crystal, space group, system, theory, remark, surface energy [J/m^2]
ThPb₃, No. 221, (111) surface plane, PBE, -, 0.47
Cd3Zn2Cl10, R-3m, (0001) surface, r²SCAN+rVV10, -, 0.08
BaPdHg, No. 194, (101̄3) surface plane, r²SCAN, -, 0.60
CaIr2Ge2, I4/mmm, "(001) surface, another cut", r²SCAN+rVV10, -, 1.25
Mg₂Ga, No. 139, (113) surface plane, r²SCAN, -, 0.60
K₇CuSc₈Cl₁₆F₁₆, No. 42, (001) surface plane, r²SCAN, may be polar, 0.30
BiRhF₈, No. 2, (001) surface plane, r²SCAN+rVV10, -, 0.15
YbPtGe, Pnma, (100) surface, r²SCAN+rVV10, -, 1.62
Au₃InBi, No. 9, (100) surface plane, r²SCAN+rVV10, -, 0.55
Ho₃Ir, No. 62, (010) surface plane, r²SCAN, -, 1.06
YNiBC, No. 129, "(001) surface plane, treated as non-magnetic", r²SCAN, -, 1.44
MgH₂F₄, No. 148, (101̄1) surface plane, r²SCAN+rVV10, -, 0.51